First-principles data

DFT-HSE06 gives triclinic Sn2Ge5C (#1) an electronic DOS in a window of about ±0.4 eV centered on the Fermi energy of 0.032 states/eV per atom. DFT-r2SCAN gives a neutral strontium vacancy (next to 6 Ba and 6 Sr) in trigonal Ba2Sr7 (#162) (27-atom cell, Sr-rich) (remark: doubtful: the run may have ended in a false, metastable or unconverged electronic or spin state) an energy of formation of 0.3 eV. DFT-HSE06 gives a neutral nitrogen vacancy (next to 3 Hf and 3 Ti) in triclinic Ti5Hf2C2N5 (#2) (28-atom cell, from the pure elements) (remark: doubtful: it includes the strain energy of another functional's geometry) an energy of formation of 2.9 eV. DFT-PBEsol gives tetragonal VW2Cr3 (110) (#123) (6.3 Å film) an electronic DOS in a window of about ±0.2 eV centered on the Fermi energy of 1.224 states/eV per atom. DFT-PBEsol predicts that a neutral lanthanum vacancy in orthorhombic La2Pd2Cu (#71) (40-atom cell) has an electronic DOS in a window of about ±0.4 eV centered on the Fermi energy of 0.728 states/eV per atom. DFT-r2SCAN predicts that orthorhombic Bi2Se2ICl (#31) has an effective mass of electrons of 0.46 m_0. DFT-r2SCAN gives rhombohedral Au2SbTe (#166) an enthalpy of formation of 0.0 eV/atom. DFT-PBEsol gives a slab model of the (010) surface of HfZr3Nb (about 14 Å thick (on the ordered crystal's own axes), with Sc for the outermost Zr) an electronic DOS in a window of about ±0.2 eV centered on the Fermi energy of 1.467 states/eV per atom. SevenNet-0 (machine-learned potential) predicts that Fe2CoPt3 (Cmmm) (remark: without LO-TO splitting) has a top zone-centre optical mode of 231 cm-1. WC predicts that orthorhombic PbTi2O5 (100) (#59) (5.6 Å film) has a theoretical VBM–CBM gap of 2.8 eV. DFT-PBEsol gives the neutral aluminum self-interstitial in orthorhombic In2AlP3 (#21) (24-atom cell, from the pure elements) an energy of formation of 3.2 eV. DFT-r2SCAN gives Fe substituting for Pt in BaPt2 (Fd-3m) (1 in 16) an energy of substitution of 1.9 eV. DFT-PBEsol predicts that a neutral nickel vacancy (site 5 of 5) in tetragonal MoFeNi14 (#123) (32-atom cell) has an electronic DOS in a window of about ±0.4 eV centered on the Fermi energy of 1.393 states/eV per atom, a spin polarization near the Fermi level of -32.43 %, a total spin magnetic moment of the cell of 15.79 Bohr magnetons and a highest spin moment of any atom of 2.937 Bohr magnetons. r²SCAN-L predicts that rhombohedral PtNi2Ge4 (#166) has an electronic DOS in a window of about ±0.2 eV centered on the Fermi energy of 0.338 states/eV per atom. r²SCAN+D3(BJ)-ATM predicts that orthorhombic lanthanum disulfide (100) (4.0 Å film) has an EA of 3.3 eV. HISS predicts that monoclinic KLiZnO2 (100) (#12) (9.3 Å film) has a theoretical VBM–CBM gap of 3.4 eV. DFT-r2SCAN predicts that Cd substituting for Cu in CuSn2S4 (I41/amd) (1 in 4) (remark: doubtful: it includes the strain energy of another functional's geometry) has an energy of substitution of 0.1 eV. TM gives cubic SrCaPtAu (110) (#216) (7.6 Å film) (remark: doubtful: it includes the strain energy of another functional's geometry) a surface energy σ of 0.8 J m⁻². DFT-PBEsol gives cubic Cs3IrH6 (110) (#225) (6.3 Å film) an E_vac − E_VBM of 2.8 eV. DFT-PBEsol predicts that orthorhombic Na4LiI5 (100) (#71) (8.9 Å film) has an E_vac − E_VBM of 5.7 eV. DFT-PBEsol predicts that orthorhombic La2Ir2Ni (100) (#71) (6.4 Å film) has a theoretical VBM–CBM gap of 0.0 eV. DFT-PBEsol predicts that tetragonal CdIn2SnAs4 (#121) has an enthalpy of formation of -0.1 eV/atom. DFT-PBEsol gives tetragonal Ba4SrAu5 (#123) (remark: without LO-TO splitting) a top zone-centre optical mode of 125 cm-1. DFT-r2SCAN gives neutral antisite lanthanum on the copper sublattice (4-fold site) in orthorhombic CaLa2Cu4Si4 (#71) (33-atom cell, from the pure elements) an energy of formation of 2.6 eV.